HfO2 (P42/nmc), +1.5% shear strain between [100] and [001]; PBE; E_strain 0.052 meV/atom; shearing stress (τ) 0.100 GPa
Mg2SnSiN4 (I-4), -1.5% biaxial strain in the (100) plane; MACE-MPA-0+D3(BJ) (machine-learned potential); E_strain 3.308 meV/atom; mean in-plane stress σ_∥ (positive = tensile) -2.885 GPa
SiGe (P3m1, #156), +2% biaxial strain in the (0001) plane; Tersoff (force field); E_strain 10.28 meV/atom; mean in-plane stress σ_∥ (positive = tensile) 3.756 GPa
GaBP2 (P3m1, #156), -0.8% biaxial strain in the (0001) plane; PBEsol; E_strain 1.691 meV/atom; mean in-plane stress σ_∥ (positive = tensile) -2.148 GPa
Li2Fe2PAs (P4mm, #99), +1% biaxial strain in the (110) plane; MACE-MPA-0 (machine-learned potential); E_strain 1.299 meV/atom; mean in-plane stress σ_∥ (positive = tensile) 1.413 GPa
GeSi7 (R3m, #160), +1% biaxial strain in the (0001) plane; Tersoff (force field); E_strain 2.621 meV/atom; mean in-plane stress σ_∥ (positive = tensile) 2.045 GPa
SnGe2SiO8 (P-1, #2), +2% biaxial strain in the (001) plane, other dimensions held; rigid-ion Morse (force field); E_strain 14.43 meV/atom; mean in-plane stress σ_∥ (positive = tensile) 11.23 GPa
LaYAl2O6 (I-42m, #121), -0.8% uniaxial strain along [100]; SevenNet-0 (machine-learned potential); E_strain 0.531 meV/atom; uniaxial stress (+ tensile, − compressive) -1.992 GPa
pyrochlore In2Ge2O7, +2% biaxial strain in the (001) plane, other dimensions held; PET-OMat-S (machine-learned potential); E_strain 12.05 meV/atom; mean in-plane stress σ_∥ (positive = tensile) 8.373 GPa
Zr3MoC4 (C2/m, #12), +4.5% uniaxial strain along [001], other dimensions held; MACE-MPA-0 (machine-learned potential); E_strain 35.65 meV/atom; uniaxial stress (+ tensile, − compressive) 18.90 GPa
ZB InP, +1% uniaxial strain along [111]; GFN1-xTB (tight binding); E_strain 0.710 meV/atom; uniaxial stress (+ tensile, − compressive) 0.869 GPa
Ga4AlP5 (Imm2, #44), -1.2% biaxial strain in the (001) plane; PET-OMat-S (machine-learned potential); E_strain 2.460 meV/atom; mean in-plane stress σ_∥ (positive = tensile) -1.597 GPa
BaSrZr2O6 (Amm2, #38), +1.5% shear strain between [010] and [001]; PBEsol; E_strain 0.312 meV/atom; shearing stress (τ) 1.036 GPa
AlB3Sb4 (P-43m, #215), +4.5% shear strain between [001] and [110]; CHGNet 0.3.0 (machine-learned potential); E_strain 1.274 meV/atom; shearing stress (τ) 0.577 GPa
Ba3HfTi2O9 (Amm2), -1.2% uniaxial strain along [001]; SevenNet-l3i5+D3(BJ) (machine-learned potential); E_strain 1.140 meV/atom; uniaxial stress (+ tensile, − compressive) -2.245 GPa
MoGe2 (Pnma, #62), +3% uniaxial strain along [001], other dimensions held; SevenNet-0 (machine-learned potential); E_strain 9.502 meV/atom; uniaxial stress (+ tensile, − compressive) 5.824 GPa
Ag2TaNbO6 (R3, #146), -1% biaxial strain in the (0001) plane; PET-OMat-S+D3(BJ) (machine-learned potential); E_strain 1.825 meV/atom; mean in-plane stress σ_∥ (positive = tensile) -2.395 GPa
SnGeSc4Te8 (C222, #21), +1% biaxial strain in the (001) plane; PET-OMAD-S (machine-learned potential); E_strain 1.587 meV/atom; mean in-plane stress σ_∥ (positive = tensile) 0.869 GPa
MgO (Fm-3m, #225), +2.4% biaxial strain in the (001) plane; PET-OMAD-S+D3(BJ) (machine-learned potential); E_strain 10.95 meV/atom; mean in-plane stress σ_∥ (positive = tensile) 7.577 GPa
SrHfCu8Ge2 (Cmmm, #65), -2.4% biaxial strain in the (010) plane; PET-OMAD-S (machine-learned potential); E_strain 11.38 meV/atom; mean in-plane stress σ_∥ (positive = tensile) -5.508 GPa
MnCoNi6 (P4/mmm, #123), -1.5% uniaxial strain along [001], other dimensions held; SevenNet-l3i5 (machine-learned potential); E_strain 1.911 meV/atom; uniaxial stress (+ tensile, − compressive) -3.674 GPa
rock salt ZrN, +2% uniaxial strain along [111]; PET-OMat-S (machine-learned potential); E_strain 3.928 meV/atom; uniaxial stress (+ tensile, − compressive) 5.248 GPa
SiO2 (P6222), +1% uniaxial strain along [0001]; r²SCAN; E_strain 0.427 meV/atom; uniaxial stress (+ tensile, − compressive) 1.079 GPa
Fe2PtNi9 (P4/mmm), +2% uniaxial strain along [100]; PET-OMat-S (machine-learned potential); E_strain 2.188 meV/atom; uniaxial stress (+ tensile, − compressive) 3.144 GPa